formula & symmetry & method & mean density of states in a window of roughly ±0.2 eV centred on EF [states/eV per atom] & Fermi velocity averaged over the Fermi surface [10⁵ m/s] & Drude plasma energy ħω_p averaged over directions [eV] & product of resistivity and electron mean free path, averaged over directions [10⁻¹⁶ Ω m²] \\
\hline
ZrInSb2 & Amm2 & r2SCAN meta-GGA & 0.289 & 7.476 & 4.500 & 21.82 \\